Simulation summary

CdPbGe2P4 (I-4, tetragonal) | DFT (LDA) | D(E) averaged from about 0.4 eV below to about 0.4 eV above EF: 0.224 states/eV per atom
Rh4AlGaSi4 (C2/m) | DFT (LDA) | D(E) averaged from about 0.4 eV below to about 0.4 eV above EF: 0.248 states/eV per atom
Li2RaGeSe4 (I-42m, tetragonal), -1.6% biaxial strain in the (001) plane | PET-MAD-S 1.6 (machine-learned potential) | mean atomic volume: 27.1 Å³ per atom
ScCuAl2 (P4/mmm, tetragonal) | PET-OMat-S (machine-learned potential) (remark: without LO-TO splitting) | highest Γ-point phonon frequency: 342 1/cm
ordered Rb0.75K0.25H (Cmmm, orthorhombic) | DFT (r2SCAN) | mean electronic dielectric constant ε∞: 2.628 | n_avg (long-wavelength limit, mean over directions): 1.621
Ga4P2AsSb (P3m1) | DFT (r2SCAN) | calculated energy band gap: 0.00 eV
LaTe2 (Pmmn, orthorhombic), on the lattice of LaSe2 | hybrid DFT (HSE06) | calculated energy band gap: 0.00 eV
TlGeSbCl6 (P312) | DFT (r2SCAN) | electron band mass: 0.59 m0
PdAuAgIn (I-4m2), -3.6% biaxial strain in the (100) plane | DFT (r2SCAN) (remark: without LO-TO splitting) | highest Γ-point phonon frequency: 176 1/cm
V3Ti (Cmmm) | hybrid DFT (HSE06) | mean atomic volume: 14.1 Å³ per atom
In3TiAl2Sb6 (Pmm2) | optB88-vdW | total magnetic moment per atom: 0.08 μB/atom
rutile SnO2 (P4_2/mnm, tetragonal), +2.4% uniaxial strain along [100], other dimensions held | DSH | calculated minimum direct energy gap: 3.827 eV; vs measured: unstrained SnO2 (rutile, P42/mnm): band gap = 3.5 eV